First-principles data

[PBE0-D3(BJ)] gas-phase reaction InMe2(vinyl) → InMe2 + vinyl: In-C distance to the leaving ligand in the reactant = 2.149 Å, total Wiberg-Mayer bond order to the leaving ligand = 0.83, relaxed force constant of the bond that breaks = 197 N/m, Bader charge on the leaving ligand in the reactant = -0.44 e, electronic dissociation energy to unrelaxed fragments = 325 kJ/mol